compound & symmetry & functional & reflectance at 589 nm [%] & refractive index at 589 nm & extinction coefficient at 589 nm & refractive index at 193 nm & extinction coefficient at 193 nm \\
\hline
SrCoCdGa2 & P4/mmm & PBEsol & 53.89 & 4.069 & 3.098 & 0.863 & 1.959 \\